First-principles data

crystal	system	method	remark	result
reaction Mo(N(CH3)2)4* + H* → Mo(N(CH3)2)3* + HN(CH3)2* on Mo(321) precovered with 10.8 H per nm²	1.67 nm² cell	harmonic transition-state theory on r2SCAN+rVV10//rev-vdW-DF2	the same calculation in rev-vdW-DF2 missed its lab check on clean surfaces' barriers; only an estimate, as no saddle converged; may be too fast, as any rise to the separated fragments isn't counted	log10 k_fwd (s⁻¹ per site, unit coverages) at 200 °C 2.8; log10 k_fwd (s⁻¹ per site, unit coverages) at 300 °C 4.8; log10 k_fwd (s⁻¹ per site, unit coverages) at 400 °C 6.2
reaction Al(C₂H₅)* → Al* + C₂H₅* on Al-terminated NiAl(100)	-	harmonic transition-state theory on RPBE//rev-vdW-DF2	the barrier may be too low, as DFT didn't follow the whole path	lg(k_fwd/s⁻¹) at 200 °C 1.1; lg(k_fwd/s⁻¹) at 300 °C 3.0; lg(k_fwd/s⁻¹) at 400 °C 4.3; base-10 logarithm of the per-site reverse rate constant in s⁻¹ at 300 °C and unit coverages 3.5
the reaction Ir(C2H4)2(acac)* → Ir(C2H4)2* + acac* on Ir(111) precovered with 5.0 C2H5 per nm²	1.61 nm² cell, acac: acetylacetonate	harmonic transition-state theory on RPBE//rev-vdW-DF2	the barrier may be too high, as the path starts above the reactants' lowest state; DFT didn't follow the whole path; may be too fast, as any rise to the separated fragments isn't counted; the reactant is unbound in this method, so this means little	lg(k_fwd/s⁻¹) at 200 °C -44.0; lg(k_fwd/s⁻¹) at 300 °C -34.4; lg(k_fwd/s⁻¹) at 400 °C -27.6
Co(NO)(ads) → Co(ads) + NO(ads) on CoSi₂(110) with mixed Co/Si termination	-	harmonic transition-state theory on r2SCAN+rVV10//rev-vdW-DF2	the same calculation in rev-vdW-DF2 missed its lab check on barriers	lg(k_fwd/s⁻¹) at 200 °C 8.9; lg(k_fwd/s⁻¹) at 300 °C 9.7; lg(k_fwd/s⁻¹) at 400 °C 10.4; base-10 logarithm of the per-site reverse rate constant in s⁻¹ at 300 °C and unit coverages 5.2
the reaction CoCp(CO)2* → Co(cyclo[CCHCHCHCH])(CO)2* + H* on Co/Si-terminated CoSi(100) precovered with 5.1 I per nm²	1.56 nm² cell	harmonic transition-state theory on optB88-vdW//rev-vdW-DF2	the same calculation in rev-vdW-DF2 missed its lab check on clean surfaces' barriers; the barrier may be too high, as the path starts above the reactants' lowest state; may be too fast, as any rise to the separated fragments isn't counted	lg(k_fwd/s⁻¹) at 200 °C 5.5; lg(k_fwd/s⁻¹) at 300 °C 6.8; lg(k_fwd/s⁻¹) at 400 °C 7.7; log10(reaction probability per collision from the gas) at 300 °C, site blocking by the layer ignored -7.8
cyclo[CH(SiH₂)CHCHCHCH]* decomposition to (Cp)* and SiH₂* over Si-terminated HfSi(210) (indexed with b < c < a)	-	harmonic transition-state theory on optB88-vdW//rev-vdW-DF2	the same calculation in rev-vdW-DF2 missed its lab check on barriers	lg(k_fwd/s⁻¹) at 200 °C 11.0; lg(k_fwd/s⁻¹) at 300 °C 11.6; lg(k_fwd/s⁻¹) at 400 °C 12.0; base-10 logarithm of the per-site reverse rate constant in s⁻¹ at 300 °C and unit coverages 4.0
dissociation of adsorbed SiHF₂ into adsorbed SiHF and F on Pt(111)	-	harmonic transition-state theory on r2SCAN+rVV10//rev-vdW-DF2	the same calculation in rev-vdW-DF2 missed its lab check on barriers	lg(k_fwd/s⁻¹) at 200 °C -5.1; lg(k_fwd/s⁻¹) at 300 °C -2.0; lg(k_fwd/s⁻¹) at 400 °C 0.2; base-10 logarithm of the per-site reverse rate constant in s⁻¹ at 300 °C and unit coverages 10.3
reaction Cu(P(CH3)3)(acac)* → Cu(CH3C(O)CHC(CH2)O)(P(CH3)3)* + H* on Al-terminated θ-CuAl2(001) precovered with 1.6 acac per nm²	1.83 nm² cell, acac: acetylacetonate	harmonic transition-state theory on r2SCAN+rVV10//rev-vdW-DF2	the same calculation in rev-vdW-DF2 missed its lab check on clean surfaces' barriers; the surface itself rearranges; an adsorbed state may be short-lived; it may split as it lands; may be too fast, as any rise to the separated fragments isn't counted	lg(k_fwd/s⁻¹) at 200 °C -3.4; lg(k_fwd/s⁻¹) at 300 °C -0.5; lg(k_fwd/s⁻¹) at 400 °C 1.5
reaction Cu(dmap)2* → Cu(CH3N(CH3)CH2C(CH3)O)(dmap)* + H* on Al/Cu-terminated η2-CuAl(001) (axes b < c < a)	dmap: 1-dimethylamino-2-propoxide	harmonic transition-state theory on RPBE//rev-vdW-DF2	it probably has a faster way to split	lg(k_fwd/s⁻¹) at 200 °C -0.6; lg(k_fwd/s⁻¹) at 300 °C 2.0; lg(k_fwd/s⁻¹) at 400 °C 3.9; base-10 logarithm of the per-site reverse rate constant in s⁻¹ at 300 °C and unit coverages 8.3; log10 of the reaction probability per gas-surface collision at 300 °C 0.0
the reaction Rh(acac)(cod)* → Rh(CH3C(O)CHC(CH2)O)(cod)* + H* on Rh(111) precovered with 15.9 Zn per nm²	1.57 nm² cell, acac: acetylacetonate, cod: 1,5-cyclooctadiene	harmonic transition-state theory on rev-vdW-DF2	this method missed its lab check on clean surfaces' barriers; may be too fast, as any rise to the separated fragments isn't counted	lg(k_fwd/s⁻¹) at 200 °C -0.7; lg(k_fwd/s⁻¹) at 300 °C 1.6; lg(k_fwd/s⁻¹) at 400 °C 3.1; log10 of the reaction probability per gas-surface collision at 300 °C -9.6
CH₃CH₂I* → C₂H₅* + I* on Ru(0001) at an hfac precoverage of 1.3 nm⁻²	1.59 nm² cell, hfac: hexafluoroacetylacetonate	harmonic transition-state theory on RPBE//rev-vdW-DF2	further bonds break past the saddle	lg(k_fwd/s⁻¹) at 200 °C 10.8; lg(k_fwd/s⁻¹) at 300 °C 11.1; lg(k_fwd/s⁻¹) at 400 °C 11.4; base-10 logarithm of the per-site reverse rate constant in s⁻¹ at 300 °C and unit coverages 1.8
Ru(CO)₄* → Ru(CO)₃* + CO* on Al-terminated RuAl(100) with 7.4 CO nm⁻² preadsorbed	1.07 nm² cell	harmonic transition-state theory on optB88-vdW//rev-vdW-DF2	the same calculation in rev-vdW-DF2 missed its lab check on clean surfaces' barriers; an adsorbed state may be short-lived; may be too fast, as any rise to the separated fragments isn't counted	lg(k_fwd/s⁻¹) at 200 °C 11.4; lg(k_fwd/s⁻¹) at 300 °C 11.7; lg(k_fwd/s⁻¹) at 400 °C 11.8
the reaction SiH2I2* → SiHI2* + H* on Ru/Si-terminated CsCl-type RuSi(110) precovered with 2.1 tmm per nm²	0.97 nm² cell, tmm: trimethylenemethane	harmonic transition-state theory on r2SCAN+rVV10//rev-vdW-DF2	the same calculation in rev-vdW-DF2 missed its lab check on clean surfaces' barriers; the surface itself rearranges; the layer rearranges into a higher form than its reference, and a lower one may exist; it may split as it lands; the barrier may be too low, as DFT didn't follow the whole path	lg(k_fwd/s⁻¹) at 200 °C 12.0; lg(k_fwd/s⁻¹) at 300 °C 12.2; lg(k_fwd/s⁻¹) at 400 °C 12.3
elementary step SiH₂I₂* → SiHI₂* + H* on NiSi(111) (Ni/Si termination, I precoverage 5.2 nm⁻²)	1.16 nm² cell	harmonic transition-state theory on optB88-vdW//rev-vdW-DF2	the same calculation in rev-vdW-DF2 missed its lab check on clean surfaces' barriers; it may split as it lands; the layer rearranges into a higher form than its reference, and a lower one may exist	lg(k_fwd/s⁻¹) at 200 °C 3.3; lg(k_fwd/s⁻¹) at 300 °C 4.8; lg(k_fwd/s⁻¹) at 400 °C 5.9
reaction Co(tmeda)Cl2* → Co(tmeda)Cl* + Cl* on Co(0001)	tmeda: tetramethylethylenediamine	harmonic transition-state theory on RPBE//rev-vdW-DF2	a bond is so stretched that an adsorbate may be little more than its pieces; the path may not begin at the reactant's pose; it probably has a faster way to split; no saddle was found on the path; further bonds break past the saddle	lg(k_fwd/s⁻¹) at 200 °C 12.3; lg(k_fwd/s⁻¹) at 300 °C 12.5; lg(k_fwd/s⁻¹) at 400 °C 12.7
reaction HfHCpCl* → HfCpCl* + H* on Hf/N-terminated HfN(100)	-	harmonic transition-state theory on RPBE//rev-vdW-DF2	-	lg(k_fwd/s⁻¹) at 200 °C 2.9; lg(k_fwd/s⁻¹) at 300 °C 4.7; lg(k_fwd/s⁻¹) at 400 °C 6.0; base-10 logarithm of the per-site reverse rate constant in s⁻¹ at 300 °C and unit coverages 8.8
TaF₅* + Si* → TaF₄* + SiF* step on Si-terminated TaSi₂(101̄2) bearing a Si precoverage of 11.8 atoms per nm²	1.53 nm² cell	harmonic transition-state theory on rev-vdW-DF2	this method missed its lab check on clean surfaces' barriers; the surface itself rearranges; the barrier may be too low, as DFT didn't follow the whole path; DFT didn't follow the whole path; may be too fast, as any rise to the separated fragments isn't counted	log10 k_fwd (s⁻¹ per site, unit coverages) at 200 °C 2.5; log10 k_fwd (s⁻¹ per site, unit coverages) at 300 °C 4.2; log10 k_fwd (s⁻¹ per site, unit coverages) at 400 °C 5.5
reaction H2* → 2 H* on Si-terminated PtSi(011) (axes b < a < c) precovered with 5.1 CH3 per nm²	1.58 nm² cell	harmonic transition-state theory on RPBE//rev-vdW-DF2	-	lg(k_fwd/s⁻¹) at 200 °C -0.5; lg(k_fwd/s⁻¹) at 300 °C 1.2; lg(k_fwd/s⁻¹) at 400 °C 2.5; base-10 logarithm of the per-site reverse rate constant in s⁻¹ at 300 °C and unit coverages 8.4; log10(reaction probability per collision from the gas) at 300 °C, site blocking by the layer ignored -11.1
dissociation of adsorbed AlH(CH₃)₂ into adsorbed Al(CH₃)₂ and H on the I-covered, Al-terminated Al₃Ti(110) surface (6.4 I nm⁻²)	1.4 nm² cell	harmonic transition-state theory on RPBE//rev-vdW-DF2	the surface itself rearranges; the layer rearranges into a lower form than its reference; an adsorbed state may be short-lived; the layer has a lower arrangement that the search missed; the barrier may be far too high, as the path may not begin at the reactant's lowest pose; counts from the reactant's rearranged layer; the top may be too high, as its layer is in a higher form than the reactant's	lg(k_fwd/s⁻¹) at 200 °C 7.3; lg(k_fwd/s⁻¹) at 300 °C 8.1; lg(k_fwd/s⁻¹) at 400 °C 8.7
elementary step CHCHCHCH* + * → CHCHCH* + CH* on Al-terminated Ni₂Al₃(101̄1)	-	harmonic transition-state theory on optB88-vdW//rev-vdW-DF2	the same calculation in rev-vdW-DF2 missed its lab check on barriers	lg(k_fwd/s⁻¹) at 200 °C 4.4; lg(k_fwd/s⁻¹) at 300 °C 6.0; lg(k_fwd/s⁻¹) at 400 °C 7.1; base-10 logarithm of the per-site reverse rate constant in s⁻¹ at 300 °C and unit coverages -7.0